Y₂ZrB₆ (P6/mmm, hexagonal) by r2SCAN => cell volume per atom 11.5 A^3/atom
Pb5InTe4 (I4/mmm) by r2SCAN+rVV10 => cell volume per atom 33.3 A^3/atom